Simulation summary

Sr2ZrGeO6 [Fm-3m], conduction-band electrons
functional: r2SCAN+SOC
maximum power factor divided by relaxation time at 300 K: 12 ×10¹⁰ W/(m K² s)
maximum power factor divided by relaxation time at 600 K: 36 ×10¹⁰ W/(m K² s)
maximum power factor divided by relaxation time at 900 K: 61 ×10¹⁰ W/(m K² s)

Ca3Mg2Cu2As4 [P-3m1], p-type conduction
functional: HSE06+SOC
max. power factor/τ (Seebeck magnitude ≥ 100 μV/K, T = 300 K): 4.2 ×10¹⁰ W/(m K² s)

NiPd3S4 [P42/m], electrons
functional: HSE06+SOC
maximum power factor divided by relaxation time at 300 K: 4.8 ×10¹⁰ W/(m K² s)
maximum power factor divided by relaxation time at 600 K: 14 ×10¹⁰ W/(m K² s)
maximum power factor divided by relaxation time at 900 K: 26 ×10¹⁰ W/(m K² s)

Ba2TiSe4 [P21/m], p-type conduction
functional: HSE06+SOC
maximum power factor divided by relaxation time at 300 K: 16 ×10¹⁰ W/(m K² s)
maximum power factor divided by relaxation time at 600 K: 26 ×10¹⁰ W/(m K² s)
maximum power factor divided by relaxation time at 900 K: 29 ×10¹⁰ W/(m K² s)

CaB2S4 [Cccm], p-type conduction
functional: r2SCAN+SOC
maximum power factor divided by relaxation time at 300 K: 15 ×10¹⁰ W/(m K² s)
maximum power factor divided by relaxation time at 600 K: 37 ×10¹⁰ W/(m K² s)
maximum power factor divided by relaxation time at 900 K: 57 ×10¹⁰ W/(m K² s)

perovskite LiNiH3, conduction-band electrons
functional: HSE06+SOC
maximum power factor divided by relaxation time at 300 K: 1.3 ×10¹⁰ W/(m K² s)
maximum power factor divided by relaxation time at 600 K: 0.62 ×10¹⁰ W/(m K² s)
maximum power factor divided by relaxation time at 900 K: 1.4 ×10¹⁰ W/(m K² s)

Ge2SeS3 [Cm], conduction-band electrons
functional: HSE06+SOC
max. power factor/τ (Seebeck magnitude ≥ 100 μV/K, T = 300 K): 3.1 ×10¹⁰ W/(m K² s)
max. power factor/τ (Seebeck magnitude ≥ 100 μV/K, T = 600 K): 8.6 ×10¹⁰ W/(m K² s)
max. power factor/τ (Seebeck magnitude ≥ 100 μV/K, T = 900 K): 23 ×10¹⁰ W/(m K² s)

double perovskite NaLaMgTeO6, conduction-band electrons
functional: r2SCAN+SOC
maximum power factor divided by relaxation time at 300 K: 3.0 ×10¹⁰ W/(m K² s)
maximum power factor divided by relaxation time at 600 K: 8.1 ×10¹⁰ W/(m K² s)
maximum power factor divided by relaxation time at 900 K: 14 ×10¹⁰ W/(m K² s)